DFT results

Compound; Symmetry; Case; Functional; Remark; Defect formation enthalpy ΔH_f [eV]
tetragonal ZrO2; -; neutral missing O atom, 24-atom cell, O-rich growth conditions; DFT (PBEsol); -; 6.0
trigonal ordered MoSe0.25Te1.75; #156; neutral H at an interstitial site, 36-atom supercell, referenced to the pure elements; rev-vdW-DF2; -; 0.6
rhombohedral ordered Sn0.4Si0.6; #160; neutral missing Si atom (site 2 of 6), 30-atom cell, Si-rich growth conditions; AM05; doubtful: it includes the strain energy of another functional's geometry; 1.7
NbSiC2; P63mc; neutral C vacancy (next to 1 Nb and 3 Si), 32-atom cell, from the pure elements; DFT (LDA); -; 1.7
NbWS3Se; P3m1; neutral W interstitial, under +2% of biaxial strain in the (0001) plane, 24-atom cell, from the pure elements; DFT (LDA); doubtful: it includes the strain energy of another functional's geometry; 0.0
Ga3AlO6; R3; neutral Ga-on-Al antisite, 40-atom cell, from the pure elements; DFT (PBE); -; 3.0
monoclinic ordered HfSe1.5Te0.5; #11; neutral missing Se atom (site 1 of 3), 24-atom supercell, referenced to the pure elements; r2SCAN+rVV10; doubtful: it includes the strain energy of another functional's geometry; 4.2
cubic RuGe; #221; neutral missing Ru atom, 32-atom cell, Ru-rich growth conditions; SevenNet-0 (machine-learned potential); -; 0.0
trigonal ZrTa5C6; #164; neutral missing Zr atom, 48-atom supercell, referenced to the pure elements; DFT (r2SCAN); -; 5.8
CuPt-ordered In0.5Ga0.5P; -; neutral P antisite on the In site, 28-atom supercell, referenced to the pure elements; PW91; doubtful: it includes the strain energy of another functional's geometry; 1.6
hexagonal ZnS; -; neutral missing S atom, 36-atom supercell at -1% equibiaxial strain parallel to (0001), Zn-rich growth conditions; PET-OMat-S+D3(BJ) (machine-learned potential); -; 2.2
rhombohedral SbAs; #160; neutral C at an interstitial site, 32-atom cell, As-rich growth conditions; DFT (LDA); -; 3.8
monoclinic ordered ScTa0.5Nb0.5O4; #3; neutral missing Sc atom (site 2 of 2), 24-atom supercell, referenced to the pure elements; optB88-vdW; doubtful: it includes the strain energy of another functional's geometry; 14.6
tetragonal ordered Mg0.5Cd0.5F2; #123; neutral Cd antisite on the Mg site, 24-atom supercell, referenced to the pure elements; MACE-MPA-0+D3(BJ) (machine-learned potential); -; 3.7
orthorhombic NbMo; #35; neutral missing Nb atom (site 1 of 3), 24-atom cell, Nb-rich growth conditions; DFT (PBEsol); -; 3.5
triclinic ordered In0.2Al0.8Sb; #1; neutral missing Sb atom (site 3 of 5), 30-atom supercell, referenced to the pure elements; AM05; doubtful: it includes the strain energy of another functional's geometry; 2.8